First-principles data

Crystal, Space group, Case, Method, Remark, Result
chalcopyrite CdSnAs2, I-42d, (211) surface, r²SCAN, -, specific surface energy 0.60 J/m²
Sc2Al, P63/mmc, -, r²SCAN, -, volumetric mass density 3.04 g/cm3; energy above the lowest-energy combination of other phases -20 meV atom⁻¹; cohesive energy of the solid 4.26 eV atom⁻¹; DOS(EF) 0.90 per eV per atom
Tl4TeCl2, I-42d, -, r²SCAN+rVV10, -, volumetric mass density 7.63 g/cm3; energy above the lowest-energy combination of other phases 26 meV atom⁻¹; cohesive energy of the solid 2.89 eV atom⁻¹
(001) HoBiSe3 surface, Pnma, -, r²SCAN+rVV10, 4f levels left out, VBM depth below vacuum (semi-local functional) 5.83 eV; E_vac − E_CBM (semilocal DFT) 4.54 eV
Ba3Ga4O9, P-1, -, r²SCAN, -, total magnetic moment per atom 0.00 μB/atom
Ti3Ni7, C2/m, point defect Cu_i, r²SCAN, with the framework broken, Cu–host binding energy for a single guest atom -2.99 eV
La6P5, C2/m, -, r²SCAN+rVV10, -, atomic volume 29.6 Å3/atom
Y5In3, P63/mcm, -, r²SCAN+rVV10, -, atomic volume 29.1 Å3/atom
KCuTiTe3, P21/m, -, r²SCAN+rVV10, -, total magnetic moment per atom 0.00 μB/atom
HfGe2Te4, R-3m, -, r²SCAN+rVV10, -, enthalpy of formation -0.43 eV atom⁻¹
Nd4Ni3Ga, Pmm2, -, r²SCAN, -, volumetric mass density 7.47 g/cm3; energy above the lowest-energy combination of other phases 22 meV atom⁻¹; DOS(EF) 0.68 per eV per atom
GdCl3, C2/m, -, r²SCAN+rVV10, -, energy cost of exfoliation per unit area (ΔE_exf) 9.3 meV/Å²; non-dispersion part of the exfoliation energy 1.67 meV/Å²
Cs4VCl6, R-3c, -, HSE, -, calculated band gap Eg 3.86 eV
Ag2ZnGeSeS3, Cm, -, r²SCAN+rVV10, -, total magnetic moment per atom 0.00 μB/atom
Y3InO6, R-3, -, r²SCAN, -, volumetric mass density 5.47 g/cm3; energy above the lowest-energy combination of other phases 9 meV atom⁻¹; cohesive energy of the solid 6.52 eV atom⁻¹
(101) L10 MnPt surface, -, -, the study of adsorption in BEEF-vdW (on RPBE's structures), -, Bayesian error estimate σ for the adsorption energy of oxygen (BEEF-vdW) 0.22 eV; Bayesian error estimate σ for the adsorption energy of nitrogen (BEEF-vdW) 0.29 eV; BEEF-vdW ensemble uncertainty in the adsorption energy difference between N and O 0.21 eV
RbAu3Se2, P-3m1, -, r²SCAN, -, electronic contribution to the dielectric constant from r2SCAN 6.59
(001) Pb5Bi4 surface, P21/m, -, r²SCAN+rVV10, perhaps lowered by a distortion, specific surface energy 0.43 J/m²
PbCN2, Pnma, -, G0W0 from r²SCAN (with r²SCAN's spin-orbit coupling added), -, "calculated minimum direct band gap (G0W0+SOC) 3.10 eV; calculated Eg,dir − Eg (G0W0+SOC) 0.30 eV"
(001) LiCrTiO4 surface, P4322, on: anion, r²SCAN+U, -, H adsorption energy at an anion site -0.16 eV
LiRu15B24, P3m1, -, r²SCAN, -, total magnetic moment per atom 0.00 μB/atom
CaMg14CrO16, Pmmm, -, HSE, the magnetic order is undecided, total magnetic moment per atom 0.12 μB/atom
CaF2-type CoSi2, -, dilute limit of Na doping, r²SCAN, -, enthalpy of solution of Na 3.26 eV; sodium solution energy E_sol at saturation 3.26 eV; Na solute misfit volume ΔV 8.1 Å3; E_bind(Na–vac) 1.07 eV
Li4AlZrSi2O8(PO4), Cc, -, r²SCAN, -, total magnetic moment per atom 0.00 μB/atom